First-principles data

Calculations on Ga7 Ir2 Sc1 in I4/mmm with r²SCAN yield a states at the Fermi level of 0.44 per eV per atom.

Calculations on In1 Ni2 Ta1 in P4/mmm with r²SCAN yield a states at the Fermi level of 0.44 per eV per atom.

Calculations on Ba1 Mg1 Pt1 in P4/nmm with r²SCAN yield a states at the Fermi level of 0.28 per eV per atom.

With r²SCAN, we obtain for Ga4 Rh5 Ta1 in P4/mmm a states at the Fermi level of 0.33 per eV per atom.

With r²SCAN, we obtain for Ir1 Si1 Sr1 in Cmce a states at the Fermi level of 0.28 per eV per atom.

Calculations on Co2 Ge2 N1 Sr2 in C2/m with r²SCAN yield a states at the Fermi level of 0.50 per eV per atom.

Calculations on Al3 Au1 Ca3 Sn2 in P-62m with r²SCAN yield a states at the Fermi level of 0.17 per eV per atom.

With r²SCAN, we obtain for Ir1 Pd1 Sc1 Sn1 in F-43m a states at the Fermi level of 0.59 per eV per atom.

Calculations on As3 La2 Rh4 Ti1 in P-4m2 with r²SCAN yield a states at the Fermi level of 0.62 per eV per atom.

Calculations on As1 Ni3 in I-4 with r²SCAN yield a states at the Fermi level of 0.51 per eV per atom.

With r²SCAN, we obtain for Ti3NbZn4 in Pmmm a states at the Fermi level of 0.47 per eV per atom.

With r²SCAN, we obtain for Ni1 Rh2 Se4 in C2/m a states at the Fermi level of 0.31 per eV per atom.

Calculations on Ga12 Gd4 Pd1 in Im-3m with r²SCAN yield a states at the Fermi level of 0.19 per eV per atom.

Calculations on Hf4 Ni1 Si1 in P4/mcc with r²SCAN yield a states at the Fermi level of 0.73 per eV per atom.

Calculations on Al1 La1 Ni4 in P-6m2 with r²SCAN yield a states at the Fermi level of 0.59 per eV per atom.

With r²SCAN, we obtain for MoCrAs2 in Imm2 a states at the Fermi level of 0.33 per eV per atom.